Calculated properties

At the AMSET without the carriers' screening of phonons (r2SCAN's bands fitted to HSE06's, with spin-orbit coupling) level, β-FeP4 shows a mobility of holes at 600 K by AMSET of 62 cm²/(V s), a peak power factor with holes at 600 K by AMSET of 55.5 μW/(cm K²), a Seebeck coefficient with 10¹⁹ holes per cm³ at 600 K by AMSET of 468 μV/K, a peak figure of merit with holes at 600 K for an assumed lattice of 1.70, a mobility of holes at 600 K by AMSET along the second-best axis of 29 cm²/(V s) and a rate at which polar phonons scatter holes in the pure crystal at 600 K of 30.5 per ps.